Ca3AsCl3 [Pm-3m], electrons by HSE06 + spin-orbit coupling => Seebeck coefficient at 600 K (doping 1e+18 per cm³) -619 μV/K, Seebeck coefficient at 600 K (doping 1e+19 per cm³) -421 μV/K, Seebeck coefficient at 600 K (doping 1e+20 per cm³) -230 μV/K, Seebeck coefficient at 600 K (doping 1e+21 per cm³) -82 μV/K
strontium disulfide [I4/mcm, tetragonal], p-type conduction by r²SCAN + spin-orbit coupling => Seebeck coefficient at 600 K (doping 1e+18 per cm³) 545 μV/K, Seebeck coefficient at 600 K (doping 1e+19 per cm³) 348 μV/K, Seebeck coefficient at 600 K (doping 1e+20 per cm³) 167 μV/K, Seebeck coefficient at 600 K (doping 1e+21 per cm³) 60 μV/K
C<sub>4</sub>H<sub>6</sub>O<sub>6</sub>Zn [P2<sub>1</sub>/c, monoclinic], n-type carriers by r²SCAN + spin-orbit coupling => Seebeck coefficient at 600 K (doping 1e+18 per cm³) -741 μV/K, Seebeck coefficient at 600 K (doping 1e+19 per cm³) -542 μV/K, Seebeck coefficient at 600 K (doping 1e+20 per cm³) -343 μV/K, Seebeck coefficient at 600 K (doping 1e+21 per cm³) -137 μV/K
AgAlSiS<sub>4</sub> [I-4, tetragonal], n-type carriers by r²SCAN + spin-orbit coupling => Seebeck coefficient at 600 K (doping 1e+18 per cm³) -609 μV/K, Seebeck coefficient at 600 K (doping 1e+19 per cm³) -414 μV/K, Seebeck coefficient at 600 K (doping 1e+20 per cm³) -240 μV/K, Seebeck coefficient at 600 K (doping 1e+21 per cm³) -103 μV/K